Computed values

## a-SiC:H with 42 at.% H (modeled as Si40C44H60), reaction Si-CH3 + H2S → Si-SH + CH4 of one molecule with one Si-CH3 bond, at one 1.85 Å bond picked for a low transition state, with the attacked Si bonded to 4 C, and the leaving C to 3 H and 1 Si at angles of 105°, 111° and 116° to the bond, in the product
r2SCAN+rVV10 results
remark: the glass is a bond-switching model
distance from the attacked Si to the molecule's S: 2.13 Å

## TiSi2 (Fddd), randomly placed Re atoms on Ti sites, 11.9 per 100 lattice sites, or 36% of the Ti sites
PBEsol results
typical distance from Re to the nearest Re: 3.17 Å
typical distance from Re to the nearest Ti: 3.15 Å
typical distance from Re to the nearest Si: 2.52 Å
typical distance from Ti to the nearest Ti: 3.13 Å
typical distance from Ti to the nearest Si: 2.52 Å
typical distance from Si to the nearest Si: 2.48 Å

## InP (F-43m) with Sb replacing 3.12% of the P atoms (6.1×10²⁰ cm⁻³), neutral dopants in a periodic supercell, lattice constants fixed at the undoped r2SCAN+rVV10 values, without SOC
HSE06 on r2SCAN geometries results
remark: this method missed its lab check
calculated change in the band gap on doping (between the host-like band edges): -0.038 eV

## Rh4La3Ge4 (Immm, #71), crystal structure from r²SCAN, cell edges a, b, c in order of increasing length
LAK results
ballistic conductance per area (across the (001) plane): 0.179 ×10¹⁵ S/m²
ballistic conductance per area (across the (100) plane): 0.378 ×10¹⁵ S/m²
ballistic conductance per area (across the (010) plane): 0.352 ×10¹⁵ S/m²
ballistic conductance per area (across the (110) plane): 0.361 ×10¹⁵ S/m²
ballistic conductance per area (across the (101) plane): 0.377 ×10¹⁵ S/m²
ballistic conductance per area (across the (011) plane): 0.349 ×10¹⁵ S/m²

## θ-Al2O3, silicon–vacancy complex (Si_Al–V_O), charge 0, spin 1/2, on the Al site with 4 O at a mean 1.77 Å and the O site with 3 Al at a mean 1.79 Å, about C1 symmetry, nucleus: Al with 5 O at 1.87 to 2.04 Å, with the most spin
r2SCAN on HSE06 geometries results
remark: the isotropic part lacks core polarization
isotropic ²⁷Al hyperfine coupling a: 543 MHz
axial ²⁷Al hyperfine coupling b (A∥ = a + 2b): 23.2 MHz

## 4H-SiC (P63mc), Be on Si's site next to vanadium (V, which isn't a vacancy) on Si's site, 4H polytype, charge -2, spin 1/2, on the hexagonal site of Si and the quasi-cubic site of Si, about Cs symmetry, nucleus: Be with 4 C at 1.88 to 1.96 Å, part of the defect, 2.9 Å from the atom with the most spin
PBEsol on HSE06 geometries results
isotropic ⁹Be hyperfine coupling a: 0.45 MHz
axial ⁹Be hyperfine coupling b (A∥ = a + 2b): -0.38 MHz
quadrupole coupling eQVzz/h of ⁹Be: 0.49 MHz
net spin on the atom (in its Voronoi cell): -0.004 electrons

## TiN (Fm-3m, #225), randomly distributed substitutional Mo on Ti sites, 12.0 defects per 100 lattice sites, i.e. 24% of the Ti sublattice
LDA on PBEsol geometries results
density of states at the Fermi level: 0.36 states/(eV atom)

## pristine wurtzite ZnO(10-10), etch step CF3I(g) → CF3 (on 1 O) + I (on 2 Zn) (CF3I breaking its C-I bond), in-plane cell area of 1.34 nm²
r2SCAN+rVV10 results
remark: charges from the smooth valence density
Bader charge of the reacting Zn atom at the transition state: 1.22 e
Bader charge of the reacting O atom at the transition state: -1.09 e
Bader charge of the reacting C atom at the transition state: 2.07 e
Bader charge of the reacting I atom at the transition state: -0.21 e

## a shorted capacitor of tetragonal (P4mm) PbZr0.5Ti0.5O3 (001) between Ag(001) electrodes, 16 cation planes thick, ending in (Zr,Ti)O2 below and PbO above, ordered alloy, fcc Ag strained to fit the film, single domain
LDA on r2SCAN+rVV10 geometries results
remark: not checked against measurements; sensitive to the k-mesh; an interface reacted; a band edge may be pinned at the Fermi level
difference between the polarities in the two interfaces' mean electron barrier (polarized up minus down): 0.62 eV

## a-In–Ga–Zn–O with cation ratio In:Ga:Zn = 3:1:1, In atom (bonded to 5 O and 1 H; to 5 O without the defect; 2.25 Å from the defect) at an O vacancy with one H 2.9 Å away (charge -1; as H on metal; the missing O was bonded to 2 In, 1 Ga and 1 Zn; the metals nearest to the vacant site are Ga at 1.4 Å, In at 2.0 Å, In at 2.2 Å, Zn at 2.4 Å and Ga at 3.2 Å)
LAK on r2SCAN geometries results
remark: such values missed their lab check, which had only other elements; a learned potential made the glass; the structure isn't a minimum in HSE06; it may ionize in a larger cell; metals trap two of the electrons, and in HSE06 such forms are almost never as stable as charge +1; the sign means little, as η is near 1
quadrupole coupling C_Q of ¹¹⁵In: 244 MHz

## an adlayer of EtCp on Ir(100), 1.19 nm² cell
rev-vdW-DF2 results
remark: not checked against measurements; a forced packing, past saturation
mean formation energy per adsorbate (4.2 per nm², against CH4(g) and H2(g)): 5.58 eV

## HfC (Fm-3m, #225), vacancy-mediated migration of yttrium, Hf sublattice, paired with V_Hf, rich limits at the elemental references or the onset of spontaneous vacancy formation, other compounds not considered
r²SCAN results
remark: this method missed its lab check; a lower path may be missing; diffusion in real samples may be far faster
activation energy of diffusion with equilibrium vacancies (Hf-rich): 12.74 eV
activation energy of diffusion with equilibrium vacancies (C-rich): 11.30 eV

## C_3≡C• dangling bond near the interface of SiO2 on diamond(111), 0.7 Å into the diamond from interface 1, total charge 0, reaction: C• + H2O → C-OH + H
HSE06 + transition-state theory with a kT/h prefactor results
remark: one path at one site in one model; not checked against measurements
log10 of the zero-point-corrected forward rate per second (at 125 °C): -25.7
log10 of the zero-point-corrected forward rate per second (at 400 °C): -9.7
log10 of the zero-point-corrected reverse rate per second (at 125 °C): 2.3
log10 of the zero-point-corrected reverse rate per second (at 400 °C): 6.9

## bare monoclinic ZrO2(001), etch step CF3I(g) → CF3 (on 1 O and 1 Zr) + I (on 2 Zr), with the surface's O-Zr formed (CF3I breaking its C-I bond), 1.07 nm² cell
RPBE//r2SCAN+rVV10 results
remark: not checked against measurements; the surface is metastable, as it has a lower form
adsorption energy before reaction (negative if bound): 0.21 eV
reaction energy (from the separated reactants to the product): -0.96 eV

## amorphous Na2Si2O5, reaction Na-O + NH3 → Na-NH2 + H-O of one molecule with one Na-O bond, at one 2.2 Å bond picked for a low transition state and for a low product, with the attacked Na bonded to 3 O, and the leaving O to 1 Si and 2 Na at angles of 87° and 145° to the bond
PBE0-D3(BJ) on r2SCAN+rVV10 geometries results
remark: the same calculation in r2SCAN+rVV10 missed its lab check on reaction energies; a learned potential made the glass; other bonds change too; the search is unsure in glasses with a metal; includes a lasting rearrangement of the glass
reaction energy (from the free gas and the empty glass, negative if favourable): 0.29 eV

## reactant-side minimum of the gas-phase abstraction Sc(N(CH3)2)3 + O = Sc(CH3NCH2)(N(CH3)2)2 + OH, triplet state
PBE0-D3(BJ)//ωB97X-D3(BJ) results
remark: not checked against measurements
enthalpy at 298 K relative to the separated reactants: -245.5 kJ/mol